First-principles data

(110)-oriented zinc-blende GaAs surface, 8.2 Å thick film
functional: DFT (PBE)
mean distance to the nearest neighbour: 2.470 Å
distance between the film's outermost nuclei: 6.616 Å
shortest distance between two atoms: 2.456 Å

NiCu (Pm-3m), (110) surface, 11.8 Å film
functional: DFT (PBEsol)
work function: 5.04 eV

(100)-oriented Hg$_{5}$Se$_{2}$Te$_{3}$ surface (C2), 5.1 Å thick film
functional: DFT (PBE)
remark: doubtful: the cells may differ in a second way, such as a distortion that only some of them made, so their differences needn't come from the stated change
electron affinity: 3.85 eV

ZrTi$_{3}$N$_{4}$ (zirconium titanium nitride) (R$\bar{3}$m), (11$\bar{2}$0) surface, 6.1 Å thick film
functional: PET-MAD-S 1.6 (machine-learned potential)
surface energy: 2.93 J/m2